Task: estimate the DFT (PBE) result for the Ti$_{4}$NbN$_{5}$(001) surface (No. 71) (slab thickness = 7.6 Å).
Answer: work function 3.09 eV

Q: What does DFT (PBE) give for the TaP(110) surface (No. 109) (slab thickness = 4.7 Å) (remark: doubtful: it includes the strain energy of another functional's geometry)?
A: The surface energy is 2.00 J/m².

Task: estimate the GLLB-SC result for Zr3SiGe2N8 (C2).
Answer: mean electron effective mass 0.55 electron masses

Q: What does DFT (PBEsol) give for the rutile MgF$_{2}$(001) surface (slab thickness = 13.7 Å)?
A: The surface energy is 1.03 J/m².

Q: What does vdW-DF-C09 give for neutral Bi on the Ge site (Bi$_\text{Ge}$) in a sheet of GeBi$_{2}$Te$_{4}$ (supercell of 28 atoms at an in-plane biaxial strain of +1%)?
A: The computed widest gap near the Fermi level is 0.531 eV and the computed gap between filled and empty levels is 0.000 eV.

Task: estimate the CHGNet 0.3.0 (machine-learned potential) result for the Heusler Ni$_{2}$MnSn(110) surface (No. 225) (slab thickness = 6.4 Å).
Answer: surface energy 0.79 J/m²

Task: estimate the PBE+D4 result for the (110) surface of zinc-blende AlAs (F-43m) (10.1 Å film).
Answer: electron affinity 4.57 eV
Experiment gives AlAs (zincblende, F-43m) an electron affinity of 3.51 eV (298 K).

Q: What does RPBE give for the (010) surface of Nb2AsP (Imm2) (8.5 Å film) (remark: doubtful: it includes the strain energy of another functional's geometry)?
A: The surface energy is 2.30 J/m².

Q: What does DFT (PBEsol) give for a substitutional Ta impurity at the Sn site (Ta$_\text{Sn}$) in SnSi$_{2}$Ge$_{3}$ (No. 8) (1-in-5 replacement)?
A: The net spin moment of the cell is 1 μB and the largest spin moment on one atom is 0.536 μB.

Task: estimate the DFT (PBEsol) result for the GaAl$_{2}$As$_{3}$(100) surface (No. 44) (slab thickness = 6.0 Å).
Answer: mean distance to the nearest neighbour 2.452 Å, distance between the film's outermost nuclei 4.510 Å and shortest distance between two atoms 2.437 Å

Task: estimate the PET-OMAD-S (machine-learned potential) result for Cs$_{4}$SnTeS$_{3}$ (No. 160).
Answer: shear modulus (Hill average) 4.66 GPa, Young's modulus (Hill average) 12.31 GPa, highest zone-centre vibration of the computed cell 321.2 cm⁻¹, energy of mixing from Cs4SnS4 and Cs4SnTe4 in the P-43m structure 18.22 meV/atom, Poisson's ratio (Hill average) 0.319 and longitudinal speed of sound in a polycrystal 2.084 km/s

Task: estimate the DFT (PBEsol) result for Si5GeN8 (Pm).
Answer: lattice constant a 7.700 Å, lattice constant b 2.948 Å and lattice constant c 7.729 Å

Task: estimate the DFT (PBE) result for SnSi$_{2}$O$_{6}$ (No. 5).
Answer: highest zone-centre vibration of the computed cell 1057 cm⁻¹

Task: estimate the DFT (PBEsol) result for neutral P on the Ga site (P$_\text{Ga}$) in 3C-GaP (supercell size: 32 atoms).
Answer: mean outward shift of the defect site's first shell of neighbours 0.045 Å and largest shift of a host atom 0.045 Å

Q: What does DFT (PBE) give for a neutral S vacancy (next to 1 Mo and 2 Re) in MoRe3S4Te4 (R3m) (24-atom cell)?
A: The mean outward shift of the defect site's first shell of neighbours is -0.042 Å and the largest shift of a host atom is 0.087 Å.

Task: estimate the DFT (r2SCAN) result for the Rb$_{2}$PtC$_{2}$(11$\bar{2}$0) surface (No. 164) (slab thickness = 5.5 Å).
Answer: mean distance to the nearest neighbour 2.070 Å, distance between the film's outermost nuclei 3.455 Å and shortest distance between two atoms 1.270 Å

Q: What does MACE-MPA-0 (machine-learned potential) give for SnSiO4 (C2)?
A: The volume is 18.6 Å³ per atom.

Q: What does DFT (r2SCAN) give for KNaBiNbO6 (F-43m)?
A: The formation energy is -2.00 eV per atom.

Q: What does DFT (PBEsol) give for NiCuSe$_{2}$S$_{2}$ (No. 10)?
A: The lattice constant a is 4.787 Å, the lattice constant b is 3.638 Å, the lattice constant c is 5.752 Å, the density is 5.708 g/cm³, the mean distance to the nearest neighbour is 2.284 Å and the β of the conventional cell is 90.54 °.

Task: estimate the hybrid DFT (HSE06) result for a sheet of ordered HfSe$_{0.25}$S$_{0.75}$Te (remark: doubtful).
Answer: ionization potential 4.94 eV

Task: estimate the DFT (PBEsol) result for ordered In$_{0.8}$Ga$_{0.2}$Sb$_{0.8}$As$_{0.2}$ (No. 44).
Answer: formation energy -0.09 eV per atom

Q: What does PBE+D3(BJ) give for a sheet of TiPBr (No. 59) (number of layers: 2)?
A: The mean distance to the nearest neighbour is 2.476 Å, the height between the outermost atoms is 13.18 Å and the mean spacing of the layers is 7.649 Å.

Task: estimate the PBE+D3(BJ) result for a P-on-S substitution (P_{S}) (next to 3 W) in tungsten vanadium sulfide (WVS4) (P-6m2) (6.25% P substitution).
Answer: density of states within about 0.4 eV of the Fermi level 0.408 states/eV per atom, spin polarisation near the Fermi level -19.27 %, net spin moment of the cell 3.026 μB and largest spin moment on one atom 0.726 μB

Task: estimate the DFT (PBE) result for a substitutional N impurity at the O site (N$_\text{O}$) (next to 2 W) in RuWO$_{5}$ (No. 38) (dopant: N, 10%).
Answer: density of states within about 0.4 eV of the Fermi level 0.286 states/eV per atom

Task: estimate the PET-OMAD-S (machine-learned potential) result for a neutral Si vacancy (site 2 of 4) in TiTaSi4 (Amm2) (30-atom cell, from the pure elements).
Answer: formation energy 0.29 eV

Q: What does DFT (PBEsol) give for a (010) film of LaNiC$_{2}$ (ca. 9 Å thick, in the ordered crystal's own setting, outermost C sites occupied by Si)?
A: The density of states within about 0.2 eV of the Fermi level is 0.600 states/eV per atom, the spin polarisation near the Fermi level is -2.24 % and the largest spin moment on one atom is 0.073 μB.

Q: What does SevenNet-l3i5 (machine-learned potential) give for the ilmenite-type MgSnO$_{3}$(0001) surface (No. 148) (slab thickness = 9.4 Å)?
A: The surface energy is 0.85 J/m².

Task: estimate the DFT (PBE) result for a sheet of PbGeCTe (P3m1) (2 layers).
Answer: density of states within about 0.2 eV of the Fermi level 0.246 states/eV per atom

Task: estimate the DFT (PBE) result for InSn (P4/mmm) (remark: doubtful: the cell and its end members may not have kept one structure).
Answer: energy of mixing from In and Sn in the I4/mmm structure 2.945 meV/atom

Task: estimate the DFT (r2SCAN) result for InAlO3 (R3m).
Answer: formation energy -2.58 eV per atom

Q: What does DFT (PBEsol) give for the Na$_{2}$CdSnTe$_{4}$(100) surface (No. 121) (slab thickness = 4.1 Å)?
A: The mean distance to the nearest neighbour is 2.920 Å, the distance between the film's outermost nuclei is 2.830 Å and the shortest distance between two atoms is 2.770 Å.

Q: What does DFT (PBE) give for the (010) surface of TiNbSiGe (Cm) (5.4 Å film)?
A: The work function is 4.19 eV.